DFT results

Within MACE-MPA-0 (machine-learned potential), a V_Al^{0} center (8-fold site) in Al2Ti3Y3C2 in P4mm, no. 99 (relative to the pure elements, supercell of 30 atoms) is found to have an E_f of 2.19 eV.
In2Cu2STeSe2 in C2, no. 5 was studied in PBE, where its V/N equals 25.8 Å³/atom.
NiPdSi2 in Pmn21, no. 31 was studied in r2SCAN, where its V/N equals 13.4 Å³/atom.
Within PBE0@PBE, Si3GeSn2(1 0 0) in I-4m2, no. 119 (d_slab = 4.1 Å, hydrogen termination) is found to have an E_vac − E_CBM of 2.78 eV.
Within PW91, Al5GaTi6(0 0 1) in C2/m, no. 12 (5.9 Å thick layer) is found to have a work function Φ of 3.77 eV.
Within PBE, B27 titanium monosilicide(0 1 0) (7.3 Å thick layer) is found to have a D(E) averaged from about 0.2 eV below to about 0.2 eV above E_F of 0.691 states/eV per atom.
The (11-20) surface of CoAg in P-6m2 (8.0 Å film) was studied in PBEsol, where its surface energy equals 1.20 J/m².
Within optB88-vdW, a sheet of MnBi2Te4 in R-3m (1 layer) is found to have a largest local spin magnetic moment μ_spin of 4.348 Bohr magnetons.